Simulation summary

PtZr2Ge2 (100) surface (space group P4/mbm, No. 127), 9.8 Å thick by DFT (r2SCAN) → work function 3.5 eV
Ti2PbBaO6 (space group Amm2, No. 38), neutral titanium vacancy defect, 30-atom supercell, elemental reference states by DFT-PBEsol → defect formation enthalpy ΔH_f 13.0 eV